| Compound | Symmetry | Functional | Elastic shear modulus [GPa] | E [GPa] |
|---|---|---|---|---|
| ν-dysprosium orthoborate | P-1 | r2SCAN | 61 | 154 |
| CuNb2CS2 | P3m1 | r2SCAN | 77 | 199 |
| Zr4CuP | P4/mcc | r2SCAN | 51 | 135 |
| Mg6Sn2Ge | P-3m1 | r2SCAN | 39 | 93 |
| YAgTe2 | P-421m | r2SCAN+rVV10 | 23 | 59 |
| NiTiF6 | R-3 | r2SCAN+U | 34 | 68 |
| Ba2Zn2Sb3 | C2/m | r2SCAN+rVV10 | 26 | 64 |
| sodium ozonide | Imm2 | r2SCAN+U | 12 | 32 |
| calcium chromate(VI) | I41/amd | r2SCAN+U | 31 | 82 |
| CdNi2F6 | P-31m | r2SCAN+U | 34 | 91 |
| V5Ga2C3 | R-3m | r2SCAN | 143 | 348 |
| Y2Pd7Al12 | P-6 | r2SCAN | 51 | 135 |
| Mg4AuHg | Pmc21 | r2SCAN | 27 | 71 |
| VFe14Ge | Cmmm | r2SCAN | 70 | 183 |
| Bi2SbTe3 | P-3m1 | r2SCAN+D4 | 19 | 46 |
| NaIn2Ga | Pnma | r2SCAN+rVV10 | 11 | 31 |